Rb2MgZnAu2Te4 (C222) was studied in PBEsol+D3 (remark: doubtful: it includes the strain energy of another functional's geometry), where its E_f equals -0.57 eV per atom. A sheet of TaSnS4 (P21/m) (1 layer) was studied in r2SCAN+rVV10, where its E_f equals -0.84 eV per atom. Within PET-OMat-S (machine-learned potential), Co3PdNi (R3m) is found to have an E_f of 0.07 eV per atom. Within LDA, K5H4F (Immm) (remark: doubtful: it includes the strain energy of another functional's geometry) is found to have an E_f of -0.82 eV per atom. Within mBEEF, YAl2In3Te6 (C2/m) is found to have an E_f of -0.54 eV per atom. Within HSE06, Y3Ni2CuAl3 (P-62m) (remark: doubtful: it includes the strain energy of another functional's geometry) is found to have an E_f of -0.58 eV per atom. Ir4SnPb3 (Imm2) was studied in BEEF-vdW, where its E_f equals 0.17 eV per atom. Within LDA, In7GaS8 (Cm) (remark: doubtful: it includes the strain energy of another functional's geometry) is found to have an E_f of -0.64 eV per atom. Within HSE06, ScTaCo2Bi2 (Pmn21) is found to have an E_f of -0.19 eV per atom. Within HSE06+D3(BJ), ZrTaSe2Te2 (P-3m1) is found to have an E_f of -0.98 eV per atom. RbKMoCl4Br2 (C2) was studied in r2SCAN, where its E_f equals -1.62 eV per atom. NiAlP (F-43m) was studied in r2SCAN, where its E_f equals -0.56 eV per atom. Within WC, Pt4Cu3Al3 (P3m1) (remark: doubtful: it includes the strain energy of another functional's geometry) is found to have an E_f of -0.48 eV per atom. Within AM05, Cs4Li4Se3S (Cm) (remark: doubtful: it includes the strain energy of another functional's geometry) is found to have an E_f of -1.00 eV per atom. Within PBEsol+D3, Na4Al3GaP4H4 (Cm) (remark: doubtful: it includes the strain energy of another functional's geometry) is found to have an E_f of -0.49 eV per atom. Within PET-MAD-S 1.6 (machine-learned potential), B5P2AsBi2 (P1) is found to have an E_f of 0.21 eV per atom.